Calculations on orthorhombic Ga2SiSe [Pmm2] with DFT-HSE06 (remark: doubtful: it includes the strain energy of another functional's geometry) yield an energy relative to the I-42d order of 7.574 meV/atom.